compound, symmetry, case, theory, remark, result
perovskite-type LaScO3, -, "film orientation (001), biaxial strain 0%, space group Pnma (No. 62)", DFT (LDA), not checked against measurements, calculated band gap 3.89 eV
gas-phase dissociative ionization e⁻ + Zn(NEt2) → Zn⁺ + NEt2 + 2 e⁻, -, -, B2GP-PLYP-D3(BJ)//ωB97X-D3(BJ), not checked against measurements, thermodynamic threshold (T = 0 K) 9.78 eV
quartz (silicon dioxide), P3_221, "C(Si) defect, total spin moment of 1 μB in the +1 charge state and 0 μB in the 0 charge state", DFT-r2SCAN, such values missed their lab check, "ΔE_rel at q = 0, initial geometry q = +1 2.68 eV"
the Σ53 (6-41)[11-2] symmetric tilt grain boundary in bcc W, -, -, DFT-r2SCAN, -, nearest-neighbor W-W distance (shortest) 2.43 Å
monoclinic hafnia, -, "N(O)–H(i) pair, oxygen site having 3 hafnium neighbours, mean distance 2.08 Å, excess of spin-up over spin-down worth 1 μB at charge +1 and 0 μB at charge 0", DFT-HSE06, one charge is never the lowest (negative U); such values missed their lab check, "ΔE_rel at q = +1, initial geometry q = 0 1.14 eV; Huang–Rhys factor S for relaxation in charge state +1 from the geometry of charge state 0 32; effective vibrational quantum ħΩ at charge +1 along the generalized coordinate Q between charge states +1 and 0 30 meV; ΔE_rel at q = 0, initial geometry q = +1 1.38 eV; Huang–Rhys factor S for relaxation in charge state 0 from the geometry of charge state +1 34; effective vibrational quantum ħΩ at charge 0 along the generalized coordinate Q between charge states +1 and 0 36 meV"
CH3C(CH)C(CH2)CH2_ads on ruthenium (10-15), -, -, rev-vdW-DF2, -, minimum adsorbate–surface C–Ru distance 2.06 Å; intra-adsorbate C–H bond length 1.15 Å; d_max(C-C) within the adsorbate 1.52 Å
adlayer of Cp on Ru/Si-terminated CsCl-type RuSi(110), -, A = 1.7 nm², rev-vdW-DF2, -, WF at 4.1 per nm² 4.09 eV; average Bader charge per adsorbate at a coverage of 4.1 nm⁻² -0.61 e; WF at 4.7 per nm² 4.42 eV; average Bader charge per adsorbate at a coverage of 4.7 nm⁻² -0.44 e
amorphous Al2O3 with 7.2 OH per nm², -, "MoCl5 adsorbed on a full inhibitor layer of aniline (bound by aniline + OH* → C6H6N* + H2O; 4.5 per nm²), 1.11 nm² cell", transition-state theory on optB88-vdW//r²SCAN+rVV10, not checked against measurements; one patch of a glass that a learned potential made; the slab has a lower form; with estimated vibrations, "molecular desorption activation energy from the local Arrhenius slope at 400 °C 0.61 eV; lg(k_des/s⁻¹), molecular desorption, T = 250 °C 10.7; lg(k_des/s⁻¹), molecular desorption, T = 400 °C 12.0; lg(k_des/s⁻¹), molecular desorption, T = 550 °C 12.8"
amorphous Si3N4 with 4.3 NH2 and 4.3 NH per nm², -, "C atom (bonded to H, O and 2 C) of intact adsorbed AlMe2(OiPr), coverage 0.86 per nm²", HSE06 ΔSCF on r²SCAN+rVV10 geometries, "its lab check passed, but had no case like this; one small patch, and a learned potential made the glass; the surface is metastable, as it has a lower form", "C 1s BE (vs. E_vac of the adsorbate-free surface, one-point calibration to experiment) 290.21 eV"
amorphous InGaO_x (In/Ga = 2/1), -, "O atom (bonded to 2 In and 1 Ga; 2.56 Å from the defect) at an O vacancy holding one H (charge +1; as H on metal; the missing O was bonded to 1 In and 2 Ga; nearest metals Ga at 2.1 Å, Ga at 2.5 Å, In at 3.1 Å, Ga at 3.2 Å and Ga at 3.6 Å)", DFT-r2SCAN, "not checked against measurements; a learned potential made the glass; without the cell's charged background, about 0.2 eV higher per unit of positive charge; with the core hole its sign may differ", "O 1s XPS binding energy shift (initial-state approximation) referenced to the mean of all O sites in the defect-free film -0.07 eV; initial-state contribution to the O 1s binding energy shift, referenced to the same atom with no defect present -0.08 eV"
MgO, Fm-3m, "interstitial Fe, charge +2, 4 unpaired electrons, no free-carrier scattering, 1e20 defects/cm³", r²SCAN + T-matrix and Boltzmann transport, "this method missed its lab check on dopants that give free carriers; the defect's scattering is probably a little low; leaves out scattering by the defect's spin or reorientation; rough, as an atom is too loosely held to be harmonic", 300 K lattice thermal conductivity with phonon MFPs boundary-limited to 20 nm 13.8 W m-1 K-1; 300 K lattice thermal conductivity with phonon MFPs boundary-limited to 100 nm 19.8 W m-1 K-1; 300 K lattice thermal conductivity with phonon MFPs boundary-limited to 1000 nm 24.8 W m-1 K-1
"lone Rh ad-atom directly on TiN(100), with no layer in between", -, -, transition-state theory on RPBE with r²SCAN+rVV10's prefactor, the same calculation in r2SCAN+rVV10 missed its lab check on barriers; the program warned about an electronic state, Γ_hop per path in the easiest direction at 25 °C 18000 s⁻¹; Γ_hop per path in the easiest direction at 100 °C 590000 s⁻¹; Γ_hop per path in the easiest direction at 250 °C 3.2e+07 s⁻¹; Γ_hop per path in the easiest direction at 400 °C 2.9e+08 s⁻¹
gaseous FeCpCl(CO)2⁺, -, "doublet, cation of: dicarbonylchloro(cyclopentadienyl)iron", ωB97X-D3(BJ), -, ∠(C–Fe–Cp)_max 125 °; Cl–Fe–Cp(centroid) angle 126 °
bare Cu(100), -, "ordered monolayer of the carboxylic acid C19H38O2 (R-COOH → RCOO* + ½ H2, R = octadecyl), 4.51 molecules per nm², 2 per cell", BEEF-vdW on rev-vdW-DF2 geometries, this kind of calculation missed its lab check; such changes were mostly too negative, work-function modification Δϕ due to the coating -0.60 eV
amorphous indium gallium zinc oxide with an atomic ratio of In:Ga:Zn = 1:3:2, -, "In atom (bonded to 5 O at 2.07 to 2.19 Å), no defects, quench #1", HSE06 on r²SCAN geometries, "such values missed their lab check, which had only other elements; a learned potential made the glass; the sign means little, as η is near 1", ¹¹⁵In quadrupolar coupling constant C_Q 230 MHz
gas-phase dissociative ionization e⁻ + AlH(OSiMe3) → Al(OSiMe3)⁺ + H + 2 e⁻, -, -, r²SCAN-D4//ωB97X-D3(BJ), not checked against measurements, thermodynamic threshold (T = 0 K) 9.96 eV